Calculated properties

gallium selenide (GaSe), two-dimensional crystal by HSE06@PBE -> electron affinity (EA) 3.45 eV
6R-TaSe$_{2}$, R3m (form 2) before relaxation by LDA (remark: doubtful: it includes the strain energy of another functional's geometry) -> energy relative to the 2H phase -7.86 meV per atom